Calculated properties

According to ωB97X-D3(BJ), the gas-phase abstraction Mo(PhEt)2 + CH3 → Mo(cyclo[C(CHCH3)CHCHCHCHCH])(PhEt) + CH4 (PhEt: ethylbenzene) has an activation entropy at 298 K and 1 bar (from separated reactants, doublet path) of -133.1 J/(mol K) and a zero-point contribution to the activation enthalpy (from separated reactants, doublet path) of -2.7 kJ/mol. According to ωB97X-D3(BJ), the gas-phase ligand-exchange reaction RhF6 + SiH3N(CH3)2 → Rh(N(CH3)2)F5 + SiH3F has an activation entropy at 298 K and 1 bar (from separated reactants, quartet path) of -135.3 J/(mol K) and a zero-point contribution to the activation enthalpy (from separated reactants, quartet path) of -3.8 kJ/mol. At the ωB97X-D3(BJ) level, the gas-phase ligand exchange BBr3 + SiH2I2 → BBr2I + SiH2BrI shows an activation entropy at 298 K and 1 bar (from separated reactants, singlet path) of -177.2 J/(mol K) and a zero-point contribution to the activation enthalpy (from separated reactants, singlet path) of 1.7 kJ/mol. According to ωB97X-D3(BJ), the gas-phase oxidative addition Rh(C2H4)(acac) + CH4 → RhH(C2H4)(acac)(CH3) (acac: acetylacetonate) has an activation entropy at 298 K and 1 bar (from separated reactants, singlet path) of -144.5 J/(mol K) and a zero-point contribution to the activation enthalpy (from separated reactants, singlet path) of 1.3 kJ/mol. According to ωB97X-D3(BJ), the gas-phase reaction Mo(N(CH3)2)4 + C6H5OH → Mo(OC6H5)(N(CH3)2)3 + HN(CH3)2 (second reactant: a molecular model of a phenolic hydroxyl; surface modeled: an oxidised carbon mask, or a resist) has an activation entropy at 298 K and 1 bar (from separated reactants, singlet path) of -189.6 J/(mol K) and a zero-point contribution to the activation enthalpy (from separated reactants, singlet path) of -2.1 kJ/mol. According to ωB97X-D3(BJ), the gas-phase reaction MoO2Cl2 + HBr → MoO2BrCl + HCl has an activation entropy at 298 K and 1 bar (from separated reactants, singlet path) of -146.9 J/(mol K) and a zero-point contribution to the activation enthalpy (from separated reactants, singlet path) of -2.5 kJ/mol. At the ωB97X-D3(BJ) level, the gas-phase reaction SiH2Cl2 + CH3SH → SiH2ClSCH3 + HCl shows an activation entropy at 298 K and 1 bar (from separated reactants, singlet path) of -160.6 J/(mol K) and a zero-point contribution to the activation enthalpy (from separated reactants, singlet path) of -0.8 kJ/mol. At the ωB97X-D3(BJ) level, the gas-phase ligand-exchange reaction Rh(C2H5)2Cl + Zn(C2H5)2 → Rh(C2H5)3 + Zn(C2H5)Cl shows an activation entropy at 298 K and 1 bar (from separated reactants, singlet path) of -221.4 J/(mol K) and a zero-point contribution to the activation enthalpy (from separated reactants, singlet path) of 9.1 kJ/mol. At the ωB97X-D3(BJ) level, the gas-phase insertion SiH(N(CH3)2)3 + GeH2 → CH3N(CH3)Si(GeH3)(N(CH3)2)N(CH3)CH3 shows an activation entropy at 298 K and 1 bar (from separated reactants, singlet path) of -173.8 J/(mol K) and a zero-point contribution to the activation enthalpy (from separated reactants, singlet path) of 11.3 kJ/mol. At the ωB97X-D3(BJ) level, the gas-phase ligand-exchange reaction WO2Cl2 + SiF4 → WO2ClF + SiClF3 shows an activation entropy at 298 K and 1 bar (from separated reactants, singlet path) of -165.1 J/(mol K) and a zero-point contribution to the activation enthalpy (from separated reactants, singlet path) of 2.0 kJ/mol. According to ωB97X-D3(BJ), the gas-phase abstraction Ru(CH3)Cp(CO)2 + CH3 → Ru(CH2)Cp(CO)2 + CH4 has an activation entropy at 298 K and 1 bar (from separated reactants, doublet path) of -134.4 J/(mol K) and a zero-point contribution to the activation enthalpy (from separated reactants, doublet path) of -2.5 kJ/mol. At the ωB97X-D3(BJ) level, the gas-phase silylation NbI5 + SiHCl3 → Nb(SiCl3)I4 + HI shows an activation entropy at 298 K and 1 bar (from separated reactants, singlet path) of -193.4 J/(mol K) and a zero-point contribution to the activation enthalpy (from separated reactants, singlet path) of -4.3 kJ/mol. According to ωB97X-D3(BJ), the gas-phase abstraction Mo((CH3)3CN)2Cl2 + CH3 → Mo(CH3C(CH2)(CH3)N)((CH3)3CN)Cl2 + CH4 has an activation entropy at 298 K and 1 bar (from separated reactants, doublet path) of -134.0 J/(mol K) and a zero-point contribution to the activation enthalpy (from separated reactants, doublet path) of -3.0 kJ/mol. At the ωB97X-D3(BJ) level, the gas-phase ligand exchange Ti(CH3)2Cp2 + SiH2Cl2 → Ti(CH3)Cp2Cl + SiH2ClCH3 shows an activation entropy at 298 K and 1 bar (from separated reactants, singlet path) of -180.1 J/(mol K) and a zero-point contribution to the activation enthalpy (from separated reactants, singlet path) of 8.1 kJ/mol. At the ωB97X-D3(BJ) level, the gas-phase formation of Ga(SiCl3)F2 and HF from GaF3 and SiHCl3 by silylation shows an activation entropy at 298 K and 1 bar (from separated reactants, singlet path) of -149.4 J/(mol K) and a zero-point contribution to the activation enthalpy (from separated reactants, singlet path) of -6.1 kJ/mol. At the ωB97X-D3(BJ) level, the gas-phase insertion WH2Cp2 + SiHCl → WH(SiH2Cl)Cp2 shows an activation entropy at 298 K and 1 bar (from separated reactants, singlet path) of -169.6 J/(mol K) and a zero-point contribution to the activation enthalpy (from separated reactants, singlet path) of 5.7 kJ/mol. According to ωB97X-D3(BJ), the gas-phase reaction RuOF4 + CH3OH → RuO(CH3O)F3 + HF has an activation entropy at 298 K and 1 bar (from separated reactants, singlet path) of -164.3 J/(mol K) and a zero-point contribution to the activation enthalpy (from separated reactants, singlet path) of -3.3 kJ/mol. At the ωB97X-D3(BJ) level, the gas-phase abstraction AlH(CH3)2 + O → AlH(CH2)(CH3) + OH shows an activation entropy at 298 K and 1 bar (from separated reactants, triplet path) of -115.7 J/(mol K) and a zero-point contribution to the activation enthalpy (from separated reactants, triplet path) of -13.6 kJ/mol. At the PBE0-D3(BJ) level, the gas-phase reaction GaMe2(iPr) → GaHMe2 + propene (remark: the same calculation in ωB97M-V missed its lab check) shows an activation entropy at 298 K and 1 bar (one step) of -18 J/(mol K). At the ωB97X-D3(BJ) level, the gas-phase protolysis Pt(acac)2 + HN(CH3)2 → Pt(N(CH3)2)(acac) + Hacac (Hacac: acetylacetone (enol), acac: acetylacetonate) shows an activation entropy at 298 K and 1 bar (from separated reactants, singlet path) of -158.7 J/(mol K) and a zero-point contribution to the activation enthalpy (from separated reactants, singlet path) of -4.3 kJ/mol. At the ωB97X-D3(BJ) level, the gas-phase oxidative addition IrCl(CO)2 + CH3OH → IrH(CH3O)Cl(CO)2 shows an activation entropy at 298 K and 1 bar (from separated reactants, singlet path) of -172.7 J/(mol K) and a zero-point contribution to the activation enthalpy (from separated reactants, singlet path) of -5.0 kJ/mol. According to ωB97X-D3(BJ), the gas-phase reaction Al(CH3CH(CH3)O)(CH3)2 + SiCl(OSiH3)3 → Al(CH3CH(CH3)O)(CH3)Cl + Si(CH3)(OSiH3)3 (second reactant: a molecular model of a chloride; surface modeled: silica) (remark: another of the model's groups binds in the highest saddle, which may lie too low) has an activation entropy at 298 K and 1 bar (from separated reactants, singlet path) of -267.4 J/(mol K) and a zero-point contribution to the activation enthalpy (from separated reactants, singlet path) of 12.2 kJ/mol. According to ωB97X-D3(BJ), the gas-phase abstraction Ru(C6H6)(chd) + Br → Ru(cyclo[CH2CHCHCHCHCH])(C6H6) + HBr (chd: 1,3-cyclohexadiene) has an activation entropy at 298 K and 1 bar (from separated reactants, doublet path) of -134.6 J/(mol K) and a zero-point contribution to the activation enthalpy (from separated reactants, doublet path) of -17.5 kJ/mol. According to ωB97X-D3(BJ) (ωB97X-V for some structures), the homogeneous gas reaction in which Ru(C6H6) oxidatively adds HF to afford RuH(C6H6)F has an activation entropy at 298 K and 1 bar (from separated reactants, triplet path) of -95.1 J/(mol K) and a zero-point contribution to the activation enthalpy (from separated reactants, triplet path) of -5.7 kJ/mol.